With r2SCAN+rVV10, we obtain for the band of the bend of CH bonded to two C (mixed with the C-C stretch of CH bonded to two C; the highest in wavenumber of 7 such; one mode per cell) at the reacting site after the step O-H* + SiPh(OMe)3 → O-SiPh(OMe)2* + MeOH on alpha-cristobalite SiO₂ (101) surface carrying 4.9 × 10¹⁴ single silanols/cm² (1.6 nm² supercell) (remark: not checked against measurements; the product may have lower forms) an infrared intensity (per cell, field normal to the surface) of 7.0 km/mol.
Calculations on the band of the Si-F stretch of F bonded to Si (8 modes per cell) on F-passivated Si(100)-2×1 surface made up of F–Si–Si–F dimers (1.2 nm² supercell) with rev-vdW-DF2 (remark: not checked against measurements) yield an infrared intensity (per cell, field normal to the surface) of 260 km/mol.
Calculations on the band of the bend of NH bonded to Hf and Si (one mode per cell) at the reacting site after the step N-H* + HfCp(NMe2)3 → N-Hf(C5H5)(NMe2)2* + HNMe2 on β-Si₃N₄(0001) with 6.0 NH₂/nm² and 6.0 NH/nm² (1.5 nm² supercell) with r2SCAN+rVV10 (remark: not checked against measurements; the product may have lower forms) yield an infrared intensity (per cell, field normal to the surface) of 72 km/mol.
With r2SCAN+rVV10, we obtain for the band of the antisymmetric Ru-O stretch of O bonded to three Ru (8 modes per cell) on Ru(0001), with a quarter layer of O in hcp hollows (2×2) (1.0 nm² supercell) (remark: not checked against measurements) an infrared intensity (per cell, field normal to the surface) of 0.0 km/mol.
With PBEsol, we obtain for the band of the bend of OH bonded to two Hf (the lower in wavenumber of 2 such; one mode per cell) at the reacting site before the step O-H* + SiMe2(NMe2)2 → O-SiMe2(NMe2)* + HNMe2 on hydroxylated m-HfO₂(1̄11) surface (OH coverage: 2.3 nm⁻² terminal, 2.3 nm⁻² bridging) (1.3 nm² supercell) (remark: not checked against measurements) an infrared intensity (per cell, field normal to the surface) of 25 km/mol.
With PBEsol, we obtain for the band of the umbrella of SiH3 bonded to Ge (one mode per cell) at the reacting site before the step SiH3* → SiH* + H2(g) (at two bonded surface atoms (Ge-SiH3 and Ge-H)) on otherwise H-covered Ge(110) (1.4 nm² cell) (remark: not checked against measurements) an infrared intensity (per cell, field normal to the surface) of 84 km/mol.
With PBEsol, we obtain for the band of the wag of NH2 bonded to Al (mixed with the rock of NH2 bonded to Al; motion of the slab's own bonds; the highest in wavenumber of 3 such; one mode per cell) on NH₂/NH₃-terminated AlN(0001) (3:1 ratio, all surface Al atoms capped) (1.0 nm² supercell) (remark: not checked against measurements; the slab has an unscreened polarization field) an infrared intensity (per cell, field normal to the surface) of 9.7 km/mol.
With PBEsol, we obtain for the band of the bend of OH bonded to three In (the lower in wavenumber of 2 such; 3 modes per cell) at the reacting site before the step O-H* + HfCl4 → O-HfCl3* + HCl on hydroxylated bixbyite In2O3(111), with 3.4 bridging OH per nm² (1.8 nm² cell) (remark: not checked against measurements) an infrared intensity (per cell, field normal to the surface) of 4.9 km/mol.
Calculations on the band of the bend of OH bonded to Al (mixed with the Al-O stretch of OH bonded to Al; the higher in wavenumber of 2 such; 2 modes per cell) on a-Al₂O₃ terminated by OH at an areal density of 7.2 nm⁻² (1.1 nm² supercell) with PBEsol (remark: not checked against measurements; one small patch, and a learned potential made the glass; rough, from few k-points) yield an infrared intensity (per cell, summed over both in-plane directions) of 140 km/mol.